First-principles data

We ran HSE06 with spin–orbit coupling on p-type carriers in BiGeTe3 [C2/m] and found that its Seebeck coefficient at 900 K (doping 1e+18 per cm³) is -40 μV/K, its Seebeck coefficient at 900 K (doping 1e+19 per cm³) is -37 μV/K, its Seebeck coefficient at 900 K (doping 1e+20 per cm³) is -3 μV/K and its Seebeck coefficient at 900 K (doping 1e+21 per cm³) is 84 μV/K. We ran r2SCAN with spin–orbit coupling on n-type carriers in BiMgO(AsO4) [P-1] and found that its Seebeck coefficient at 900 K (doping 1e+18 per cm³) is -750 μV/K, its Seebeck coefficient at 900 K (doping 1e+19 per cm³) is -552 μV/K, its Seebeck coefficient at 900 K (doping 1e+20 per cm³) is -354 μV/K and its Seebeck coefficient at 900 K (doping 1e+21 per cm³) is -156 μV/K.